First-principles data

| formula | symmetry | theory | result |
|---|---|---|---|
| tetragonal Pd7InAs2 | I4/mmm | r2SCAN | shortest Pd–As distance 2.48 Å; shortest Pd–In distance 2.85 Å |
| tetragonal Hf4Cr4Si7 | I4/mmm | r2SCAN | smallest silicon–silicon separation d_min 2.37 Å; shortest Cr–Si distance 2.44 Å; shortest Hf–Si distance 2.70 Å |
| Heusler Cu2ZrIn | - | r2SCAN | shortest Cu–In distance 2.77 Å; shortest Cu–Zr distance 2.77 Å |
| monoclinic BaIn2P2 | P2/m | r2SCAN+rVV10 | shortest In–P distance 2.60 Å; shortest Ba–P distance 3.13 Å |
| orthorhombic ScTaAl2 | Pmmm | r2SCAN | smallest aluminum–aluminum separation d_min 2.73 Å; shortest Ta–Al distance 2.86 Å; smallest scandium–scandium separation d_min 2.92 Å |
| triclinic C30H24F6N8O8S2Zn | P-1 | r2SCAN+rVV10 | shortest O–S distance 1.44 Å; shortest Zn–N distance 1.97 Å |
| monoclinic RbPuV2O8 | C2/m | r2SCAN+U | shortest V–O distance 1.61 Å; shortest Pu–O distance 2.12 Å; shortest Rb–O distance 2.99 Å |
| trigonal Sc3TiSn2N2 | P3m1 | r2SCAN | shortest Ti–N distance 2.16 Å; shortest Sc–N distance 2.21 Å; shortest Ti–Sn distance 2.94 Å; shortest Sc–Sn distance 3.07 Å |
| rhombohedral CaMg3Bi3 | R-3 | r2SCAN+rVV10 | shortest Mg–Bi distance 2.90 Å; shortest Ca–Bi distance 3.25 Å |
| Sr3Ag2O5 | Immm | r2SCAN | shortest Ag–O distance 2.09 Å; shortest Sr–O distance 2.45 Å |
| KTaSi3O9 | P-6c2 | r2SCAN | shortest Si–O distance 1.61 Å; shortest Ta–O distance 1.97 Å; shortest K–O distance 2.88 Å |
| orthorhombic CsNaPdSb2 | Cmcm | r2SCAN+rVV10 | shortest Pd–Sb distance 2.67 Å; shortest Na–Pd distance 3.00 Å; shortest Cs–Sb distance 3.84 Å |